PBEsol ΔSCF on r2SCAN+rVV10 geometries gives an F atom (bonded to Si of the surface; one of 3 alike) of reacted ClF3 (split into Cl (on Si) and 3 × F (on Si)) on Si(100)-(2×1):H with H–Si–Si–H dimers (surface concentration Γ = 0.85 nm⁻²) (remark: not checked against measurements; other products may be lower) a core-level F 1s binding-energy shift relative to F bonded to Cl in gaseous ClF3, a mean over 3 such atoms of -2.56 eV.